Calculated properties

## TiSi2(001) (Strukturbericht C54, clean surface), surface Si atom (bonded to 2 Si and 2 Ti, and to N of the adsorbate; 1.1 Å above the adsorbate-free surface's top heavy atom) beside reacted Sn(NMe2)4 (split into C2H6NSn (on Si and Ti), 2 × C2H6N (on Ti) and C2H6N (on Si)), at a coverage of 0.64/nm²
RPBE ΔSCF on r²SCAN+rVV10 geometries results
remark: its lab check passed, but had no case like this; the thin slab distorts; the surface is metastable, as it has a lower form; other products may be lower
Si 2p3/2 core-level binding energy relative to E_F (calibrated against one experimental peak): 99.40 eV
Si 2p3/2 BE shift from the substrate signal: 0.32 eV